[LDA] La/V co-substituted anatase TiO2 with 1 La and 1 V on the Ti sublattice per 16 f.u., most stable arrangement identified, P1 cell fully relaxed at 0 GPa, ideal anatase axis convention with a ≤ b (remark: the same calculation in PBEsol on the r2SCAN+rVV10 structure missed its lab check): electronic dielectric constant along a = 6.75, ε∞ (E ∥ b) = 6.46, optical permittivity ε∞ along c = 6.17
[r2SCAN ΔSCF on HSE06 geometries] SiO2/4H-SiC structure with polar interfaces, C atom (bonded to 3 C at 1.52 to 1.56 Å; 0.5 Å from the defect's centre; 5.7 Å into the 4H-SiC from the interface at the Si face (0001) of 4H-SiC) at a Si vacancy (charge +1; spin moment 1 μB; 5.8 Å into the 4H-SiC from the interface at the Si face (0001) of 4H-SiC) in a stack (remark: atoms' shifts narrowly missed their lab check; one small model of the interface; the mean of any spin-split line; atoms move off their sites): C 1s binding energy minus its average over interior sites of the 4H-SiC without the defect = 2.38 eV
[LDA] layered h-ZnO (constrained flat) with 4.17 cat.% Li and charge-compensating oxygen vacancies (2.08% of O sites), fully relaxed, single Zn46Li2O47 SQS (remark: not checked against measurements): unit-cell edge length a = 3.380 Å, lattice constant c = 4.386 Å
[LAK on r2SCAN geometries] amorphous indium zinc oxide with an atomic In:Zn ratio of 1:1, O atom (bonded to 2 In and 2 Zn at 1.92 to 2.24 Å), pristine structure from quench run 5 (remark: such values missed their lab check; a learned potential made the glass): NQCC C_Q for ¹⁷O = -1.08 MHz
[r2SCAN on HSE06 geometries] alpha-quartz SiO2, C–K defect pair (C(O)–K(i)), charge 0, spin 1/2, about C1 symmetry, nucleus: K with 8 O at 2.48 to 3.01 Å, part of the defect, 4.96 Å from the atom with the most spin: ∫(ρ↑ − ρ↓) dV over the atom's Voronoi cell = 0.000 electrons
[PBEsol] fluorite CaF2, Al–vacancy defect pair (Al(Ca)–V(Ca)), in the lowest-energy configuration along its migration path (remark: a rival form or path lies close; not checked against measurements): Ω_rel for q = -1 with EF at the valence-band maximum = 9.6 Å^3, defect relaxation volume in charge state -1 at EF = E_CBM = -1.2 Å^3
[r2SCAN] β-Si3N4, Si–H defect pair (Si(N)–H(i)), N site, CN = 3 (Si), d_avg = 1.73 Å, M = 0 μB (q = +2), 1 μB (q = +1), metastable at q = +1 (remark: one charge is never the lowest (negative U); the pair isn't bound at some charges; such values missed their lab check): luminescence band width at 0 K for capture of an electron by the defect with charge +2 = 0.53 eV, photoluminescence linewidth at 0 K for recombination of a valence-band hole with the defect in charge state +1 = 0.61 eV
[RPBE//rev-vdW-DF2] SiH3Cl* → SiH2Cl* + H* over Si-terminated NiSi2(111) in the presence of 5.2 CH2CHCH2 per nm², cell cross-section 1.15 nm^2 (remark: the surface itself rearranges; the layer has a lower arrangement that the search missed; the layer rearranges into a higher form than its reference, and a lower one may exist; the search may have missed a lower arrangement of the layer; the reactant is unbound in this method, so this means little): intrinsic activation energy of the surface step, from the adsorbed reactant = 2.27 eV
[PBEsol] Rh in Fm-3m, randomly placed Sb atoms on Rh sites, 12.0 per 100 lattice sites: RMS atomic displacement from lattice sites = 0.10 Å, maximum principal strain across cells, referenced to the volume-matched perfect crystal, with an uncertainty of up to 2 percentage points = 0.4 %
[r2SCAN+rVV10//rev-vdW-DF2] the reaction MoH2Cp2* → MoHCp2* + H* on Mo(111) (remark: this method puts whole depositions too far uphill; an adsorbate's ring lies on the surface, and has nearly left its metal): ΔE_rxn (species adsorbed separately) = -0.02 eV
[r2SCAN on HSE06 geometries] monoclinic HfO2 in P21/c, Nb on Hf's site next to Y on Hf's site, charge +1, spin 1/2, about C1 symmetry, nucleus: O with 3 Hf at 2.06 to 2.17 Å, 2.62 Å from the atom with the most spin: ¹⁷O quadrupole coupling constant = -1.71 MHz, ∫(ρ↑ − ρ↓) dV over the atom's Voronoi cell = 0.114 electrons
[HSE06 ΔSCF on r2SCAN+rVV10 geometries] hydroxylated α-Al2O3(0001) slab carrying 15.3 bridging OH groups per square nanometer of surface, C atom (in a molecule with no bond to the surface; bonded to 3 H and C; one of 12 alike) of intact adsorbed Hf(OtBu)4, adsorption density 0.73 nm⁻² (remark: not checked against measurements): core-level C 1s binding-energy shift (relative to C bonded to 3 H and C in gaseous Hf(OtBu)4) = -0.81 eV
[PBEsol on r2SCAN geometries] HfB2 in P6/mmm, vacancy-assisted Sn migration, occupying the Hf lattice site, associated with a missing Hf atom (remark: not checked against measurements; an upper bound; activation energies built on it missed their lab check): migration energy in the (001) plane = 5.80 eV, upper limit on the migration energy for diffusion in all three dimensions = 9.38 eV, energy of the highest solute–vacancy exchange transition state above the lowest-energy solute–vacancy pair = 0.82 eV
[r2SCAN+rVV10] Mg-Nb co-doped m-Hf0.5Zr0.5O2 (P21/c), 6.25 cat% Mg and 12.5 cat% Nb, fully relaxed, single Hf13Zr13Nb4Mg2O64 SQS: monoclinic angle β = 99.2 °, cell volume per cation = 34.12 Å^3
[LAK ΔSCF on r2SCAN geometries] non-crystalline In–Ga–Zn oxide with [In]:[Ga]:[Zn] = 5:1:3, O atom (of those within 4 Å) whose 1s level changes most at an O vacancy holding one H (charge +1) (remark: not checked against measurements; a learned potential made the glass; without the cell's charged background, about 0.2 eV higher per unit of positive charge; some sites aren't minima in HSE06; some sites include a lasting rearrangement of the glass): O 1s core-level shift (CLS) averaged over 18 sites and referenced to the mean O binding energy in the defect-free film = 0.08 eV, Eb(O 1s, lowest of 18 sites) − Eb(O 1s, defect-free film mean) = -0.73 eV, Eb(O 1s, highest of 18 sites) − Eb(O 1s, defect-free film mean) = 0.57 eV, site-averaged oxygen 1s core-electron binding energy shift (ΔCEBE) for the 4 sites bonded to 3 indium and 1 zinc atoms, relative to the oxygen mean in the defect-free film = 0.03 eV
[BEEF-vdW on rev-vdW-DF2 geometries] bare rutile GeO2(110), ordered monolayer of the thiol C18H38S (R-SH → RS* + H*, R = octadecyl, H* on a surface anion), 2.8 molecules per nm², 1 per cell (remark: not checked against measurements; sensitive to the slab's thickness): grafting energy per molecule from the vapour onto the ungrafted surface (favourable when negative) = -2.16 eV
[harmonic transition-state theory on r2SCAN+rVV10//rev-vdW-DF2] the reaction Al(CH3CH(CH2)CH3)3* + CuCl* → Al(CH3CH(CH2)CH3)3Cl* + Cu* on Al/Cu-terminated η2-CuAl(001) (axes b < c < a) (remark: the same calculation in rev-vdW-DF2 missed its lab check on barriers; a pose with a barely broken bond is lower; only an estimate, as no saddle converged): log10 of the forward rate constant in site⁻¹ s⁻¹ at 200 °C and unit coverages = -5.2, log10 of the forward rate constant in site⁻¹ s⁻¹ at 300 °C and unit coverages = -2.2, log10 of the forward rate constant in site⁻¹ s⁻¹ at 400 °C and unit coverages = 0.0
[r2SCAN+rVV10] amorphous InGaZnO4 with 6.9 OH per nm², reaction O-H* + GaCl3 → O-GaCl2* + HCl (first ligand exchange), 1.16 nm² cell (remark: not checked against measurements; includes a rearrangement of the surface; one patch of a glass that a learned potential made): initial-state adsorption energy ΔE_ads (negative if energetically favourable) = -2.32 eV
[r2SCAN] an extra Ru atom in hydrogenated amorphous silicon carbonitride (SiCN:H) with 39% H, charge 0, mean over cells (remark: the glass is a bond-switching model): q_Bader(Ru) at the migration saddle = 0.29 e
[DD-r2SCAN] hexagonal BN, antisite N on the B sublattice (N(B)), total magnetic moment 0 μB for q = +2 and 1 μB for q = +1 (remark: such barriers missed their lab check, and real ones can be far lower): classical h⁺ capture barrier (CCD curve crossing, q_initial = +1) = 0.01 eV, ΔEb for h⁺ capture (Marcus), initial charge state +1 = 0.01 eV
[HSE06] 4H-SiC, Ge–H defect pair (Ge(Si)–H(i)), Si(k) site, total magnetization 1 μ_B (q = 0) and 0 μ_B (q = -1) (remark: one charge is never the lowest (negative U); the pair isn't bound at some charges; such values missed their lab check): structural relaxation energy of the q = 0 state from the atomic positions of the q = -1 state = 0.64 eV, Huang–Rhys factor for lattice relaxation after the charge-state change -1 → 0, evaluated in charge state 0 = 9.5, effective phonon energy ħΩ in charge state 0, along the 0/-1 configuration coordinate = 62 meV, structural relaxation energy of the q = -1 state from the atomic positions of the q = 0 state = 0.70 eV, Huang–Rhys factor for lattice relaxation after the charge-state change 0 → -1, evaluated in charge state -1 = 9.7, effective phonon energy ħΩ in charge state -1, along the 0/-1 configuration coordinate = 69 meV
[PBEsol + defect scattering theory] Al3Ti in I4/mmm, interstitial C next to a vacancy of Al, vacancy on the 2b Al site, D022 structure (remark: not checked against measurements; another form has nearly the same energy): orientationally averaged specific residual resistivity (dilute limit) = 13.3 μΩ cm per at.%
[r2SCAN] RuAl in Pm-3m, under uniaxial tension along [210], all other stress components relaxed: lowest phonon frequency at 15% tensile strain (small-supercell wavevectors, translational modes excluded, negative if imaginary) = 1.13 THz
[r2SCAN molecular dynamics] pristine Ge(100) in the p(2×2) buckled-dimer reconstruction after an uptake of 3.1 HCl nm⁻², recoil ejection of H from the surface, single recoil event of 3.32 eV, H knocked outward at 0° to the surface normal, starting 0.52 Å below the highest atom, 1 H-Ge bond to the substrate, 1.28 nm² supercell at 0 K: PE gain (t = 2.27 fs) = 1.06 eV, PE gain (t = 5.33 fs) = 2.32 eV, PE gain (t = 9.97 fs) = 2.84 eV, PE gain (t = 16.59 fs) = 3.04 eV